DFT results

amorphous Si2N2O with 1.7 NH2, 3.4 OH and 3.4 NH per nm², etch step (*N)(*O)2Si(OH) + H2O(g) → (*N)(*O)Si(OH)2 + *OH (H2O breaking the Si-O back bond), at the Si that starts bonded to O at 1.62, O at 1.63, O at 1.63 and N at 1.71 Å, whose 1.63 Å bond breaks, 1.18 nm² cell by RPBE//r2SCAN+rVV10 (remark: not checked against measurements; one patch of a glass that a learned potential made; one site of one small amorphous model; the surface is metastable, as it has a lower form) => adsorption energy ΔE_ads of the unreacted species (more negative = more strongly bound) -0.43 eV, reaction energy at the most favourable site found (product relative to separated reactants) 0.24 eV
monoclinic HfO2, pair made of a silicon-for-hafnium substitution and a copper interstitial, charge 0, spin 1/2, about C1 symmetry, nucleus: O with 1 Si at 1.64 Å and 2 Hf at 2.08 to 2.19 Å, 3.1 Å from the atom with the most spin by r2SCAN on HSE06 geometries (remark: in a test radical the isotropic part was over 25% off the all-electron value) => ¹⁷O hyperfine coupling (A_xx + A_yy + A_zz)/3 -38.2 MHz, anisotropic ¹⁷O hyperfine coupling constant b (A∥ = a + 2b) -5.55 MHz
otherwise H-passivated (110) surface of Si, band of the Si-H stretch of SiH bonded to Ge and two Si (one mode per cell) beside the reacting site before the step BH3(g) → BH2* + H* (at two bonded surface atoms (bare Ge and bare Ge)), cell area 1.3 nm² by rev-vdW-DF2 => harmonic frequency ω 2049 cm^-1
a shorted capacitor of tetragonal (P4mm) BaTiO3 (001) on SrO-ended SrRuO3(001) and under Pt(001), 17 cation planes thick, ending in TiO2, cubic perovskite SrRuO3 and fcc Pt strained to fit the film, abrupt single-domain model, polarized away from the top interface, reached by spontaneous reversal from the opposite polarity by PBEsol with a finer k-mesh on r2SCAN+rVV10 geometries (remark: the same calculation in HSE06 missed its lab check; sensitive to spin; a band edge is near the Fermi level in r2SCAN+rVV10, so carriers may spill into the film) => n-type Schottky barrier with polarisation pointing away from the interface 0.27 eV, n-type SBH (polarization into the interface) 0.04 eV, hole Schottky barrier height with polarization pointing away from the interface 1.56 eV, hole barrier Φ_h at the interface with positive bound polarization charge 1.78 eV
free-standing (010) slab of polar orthorhombic (Pca21) Hf0.5Zr0.5O2 with 6 cation layers, polar axis c, Hf and Zr in alternate planes, 2×1 cell, bare, doped with 2 N for O and 1 O vacancy per 53 Å² cell, dopants in the middle layers by r2SCAN+rVV10 (remark: not checked against measurements; the doped film is only metastable; the k-mesh can miss a band edge) => ionisation energy (mean of both faces) 8.00 eV, electron affinity χ (two-surface average) 4.33 eV, calculated band gap (counting any surface states) 3.7 eV
the reactant complex of the gas-phase abstraction Ru(MeCp)2 + OH → Ru(cyclo[C(CH2)CHCHCHCH])(MeCp) + H2O, doublet by PW6B95-D3(BJ)//ωB97X-D3(BJ) (remark: not checked against measurements) => 298 K enthalpy referenced to the isolated reactants -18.8 kJ/mol
Mo(211) slab, initially bare, with Br surface coverage of 1.0 atoms per square nanometre, 0.97 nm² surface cell by rev-vdW-DF2//r2SCAN+rVV10 (remark: r2SCAN+rVV10 missed its lab check on level shifts; r2SCAN+rVV10's magnetism here may be an artefact) => electronic work function 4.49 eV, ΔΦ relative to the unmodified surface 0.14 eV
quartz (SiO2) (space group P3221), pair made of a boron-for-silicon substitution and a lithium interstitial, charge +1, spin 1/2, about C1 symmetry, nucleus: Si with 4 O at 1.60 to 1.63 Å, 3.45 Å from the atom with the most spin by PBEsol on HSE06 geometries => integrated spin magnetization in the atom's Voronoi volume 0.000 electrons
Sb2Te3, recoiling Te atom, tetradymite structure, bonded to 3 Sb, 140-atom cell at 0 K, at r2SCAN+rVV10's lattice, kicked about 3° off [10-10], 64° from pointing at a bonded neighbour, on a line that passes 1.8 Å from the Sb atom 4.9 Å ahead by r2SCAN molecular dynamics => peak displacement of the struck atom (6.91 eV recoil) 2.89 Å, peak displacement of the struck atom (7.57 eV recoil) 3.18 Å, peak displacement of the struck atom (8.29 eV recoil) 3.94 Å
monoclinic ZrO2 (space group P21/c), pair made of an aluminum-for-zirconium substitution and a carbon-for-oxygen substitution, charge +2, spin 1/2, on the O site with 3 Zr at a mean 2.09 Å, about C1 symmetry, nucleus: O with 1 Al at 1.88 Å and 3 Zr at 2.19 to 2.30 Å, 2.72 Å from the atom with the most spin by r2SCAN on HSE06 geometries => integrated spin magnetization in the atom's Voronoi volume 0.015 electrons
aqueous cleavage of the Si-Si bond of SiH3-SiH3 (a cluster model of silicon) by F⁻, microsolvated by 6 extra waters, 1 mol/L etchant, direct reaction without forming an adduct, not the most favorable path found by ωB97M-V/C-PCM//B3LYP-D4 (remark: this method missed its lab check; rough, as a constrained structure stands in for a saddle) => effective activation Gibbs energy at 25 °C (maximum rise above the lowest preceding minimum, reactants included) 100.7 kJ/mol
amorphous GaZnO_x (Ga/Zn = 2/1), Zn atom (bonded to 4 O at 1.95 to 2.03 Å), quenched, defect-free, sample ID 5 by r2SCAN meta-GGA (remark: such values missed their lab check; a learned potential made the glass) => C_Q (e²qQ/h) of ⁶⁷Zn 27.6 MHz, η (EFG) 0.24
tetragonal Os2Al3 (space group I4/mmm), unsupported nanowire of diameter 0.77 nm with its axis along [110], made, 15-atom Al9Os6 repeat unit by RPBE on rescaled r2SCAN geometries => largest atomic moment, m_max 0.26 μB, lowest site magnetic moment (largest moment taken as positive) 0.00 μB, sum of local magnetic moments per 15-atom cell 1.08 μB
amorphous InGaO_x (In/Ga = 1/1), O atom (bonded to 2 In and 1 Ga; 2.96 Å from the defect) at an O vacancy with one H 3.7 Å away (charge -1; as H on metal; the missing O was bonded to 1 In and 2 Ga; the metals nearest to the vacant site are In at 1.5 Å, In at 2.0 Å, In at 2.4 Å, In at 3.3 Å and Ga at 3.3 Å) by HSE06 on r2SCAN geometries (remark: such values missed their lab check; a learned potential made the glass; it may ionize in a larger cell; metals trap two of the electrons, and in HSE06 such forms are almost never as stable as charge +1) => ¹⁷O C_Q 5.58 MHz
interstitial hydrogen near the interface between amorphous HfO2 and monolayer MoS2, 0.4 Å deep on the ML MoS2 side of interface 2, +1 charge state bonded to 1 O, -1 charge state bonded to 1 S by TASK (remark: one site in one model; shallow levels aren't counted) => charge state stable throughout the bandgap of single-layer MoS2 1 e
hexagonal La2O3, nickel-for-lanthanum substitution, net spin moment: 4 μB for charge +1, 3 μB for charge 0 by HISS (remark: the same atoms are lower as another defect; the host also self-traps holes; such barriers missed their lab check, and real ones can be far lower) => hole capture barrier from Marcus theory (initial charge state 0) 0.00 eV